Computed values

- V_P near the interface of HfO2 with the In-terminated (001) face of InP, interface 1, upper (001) surface of InP, cation-terminated, adjoining HfO2: site 8.0 Å within InP, bonded to 4 In: hybrid DFT (HSE06) (remark: one site in one model; shallow levels aren't counted) lowest-energy charge state with the Fermi level at the InP valence band edge 3 e, equilibrium charge state with E_F at the conduction band edge of InP -1 e